First-principles data

RPBE run on NiCu2Zn (P4/mmm), under -1.6% of biaxial strain in the (001) plane finished: electronic DOS in a window of about ±0.4 eV centered on the Fermi energy = 0.294 states/eV per atom
DFT (PBEsol) run on marcasite FeTe2 (Pnnm), (010) surface, 6.2 Å film finished: net magnetic moment μ = 0.59 μB per atom
PBE+D3 run on NaCl-type gallium(II) telluride, Te_Ga^{0}, 32-atom cell, Ga-rich (remark: doubtful: it includes the strain energy of another functional's geometry) finished: E_f = 1.76 eV
DFT-LDA run on NaCl-type scandium monosulfide, (001) surface, 10.3 Å film (remark: doubtful: it includes the strain energy of another functional's geometry) finished: E_surf = 0.80 J m-2
r2SCAN meta-GGA run on Sn2GeSeTe2 (P3m1), As substituting for Te (6-fold site), 1 in 8 finished: energy of substitution = 0.50 eV
DFT-LDA run on rhombohedral GeBi2Te4 (R3m, no. 160) finished: me* = 0.12 m₀
MACE-MPA-0 (machine-learned potential) run on 4H-germanium, H_i^{0}, 32-atom cell, from the pure elements finished: E_f = 1.17 eV
DFT (PBE) run on trigonal lithium aluminum disulfide (P3m1, no. 156), (11-20) surface, 11.3 Å film finished: ionization potential (IP) = 6.17 eV
DFT (PBEsol) run on tetragonal RuPd2NiGe2 (P-4m2, no. 115), V_Ge^{0}, 24-atom cell, from the pure elements finished: E_f = 2.96 eV
PET-OMat-S (machine-learned potential) run on fluorite-type PtGa2 (Fm-3m, no. 225), Si_Ga, 1 in 16 finished: energy of substitution = 0.11 eV
PET-OMat-S (machine-learned potential) run on tetragonal PdZnAl4 (I422, no. 97) finished: polycrystalline shear modulus in the Voigt-Reuss-Hill approximation = 19.04 GPa, modulus of elasticity (Hill average) = 53.53 GPa, second-order elastic constant C11 = 129.9 GPa, second-order elastic constant C12 = 82.54 GPa, second-order elastic constant C13 = 69.44 GPa, second-order elastic constant C33 = 151.8 GPa
HSE06@PBE run on monoclinic Zn6STe5 (Cm, no. 8) finished: calculated widest DOS gap near the Fermi level EF = 1.598 eV, calculated HOMO-LUMO gap = 1.598 eV
HSE03 run on rhombohedral zinc silicon nitride (R3m, no. 160), C_N (next to 1 Si), 1 in 14 finished: calculated widest DOS gap near the Fermi level EF = 0.776 eV, calculated HOMO-LUMO gap = 0.000 eV, net spin magnetization integrated over the cell = 0.998 μB, largest local magnetic moment (spin contribution) = 0.250 μB
DFT (PBEsol) run on orthorhombic ordered Hf0.5Ti0.5Si2 (F222, no. 22) finished: average volume per atom = 14.9 Å3/atom
DFT (PBEsol) run on Cu5Zn2 (C2/m) finished: cell length a = 11.16 Å, b lattice parameter = 2.572 Å, unit cell dimension c = 6.292 Å, density ρ = 8.910 g/cm^3, avg. NN distance rNN = 2.526 Å, β angle of the conventional unit cell = 112.2 deg
DFT (PBEsol) run on rhombohedral Sn3PtS8 (R-3m, no. 166) finished: E_form = -0.45 eV/atom
PBE+D3(BJ) run on P (Cmce), neutral P interstitial, 48-atom cell, from the pure elements finished: E_f = 2.09 eV
DFT (PBEsol) run on Cd2PCl (P3m1), (11-20) surface, 8.6 Å film finished: EA = 4.47 eV
WC run on Fe2Co (Fmmm), (100) surface, 7.1 Å film finished: electronic DOS in a window of about ±0.2 eV centered on the Fermi energy = 0.984 states/eV per atom, spin polarization near the Fermi level = -66.37 %, largest local magnetic moment (spin contribution) = 2.928 μB
MACE-MPA-0 (machine-learned potential) run on TaSiC2 (P63mc) finished: E_form = 0.04 eV/atom
PW91 run on tetragonal Hf3TiC2N2 (P4mm, no. 99), C_N^{0} (next to 5 Hf and 1 Ti), 32-atom cell, from the pure elements (remark: doubtful: it includes the strain energy of another functional's geometry) finished: E_f = 1.58 eV
DFT-LDA run on GeSi5 (C2/m), Sb substituting for Si (site 2 of 5), 1 in 30 (remark: doubtful: it includes the strain energy of another functional's geometry) finished: energy of substitution = 0.82 eV
DFT (PBE) run on InAlN2 (I-42d), (110) surface, 10.1 Å film finished: ionization potential (IP) = 5.29 eV
DFT (PBE) run on trigonal ordered Sn0.25Ge0.375Si0.375 (P3m1, no. 156), Ga_Si (site 3 of 3), 1 in 12 (remark: doubtful: it includes the strain energy of another functional's geometry) finished: energy of substitution = -0.22 eV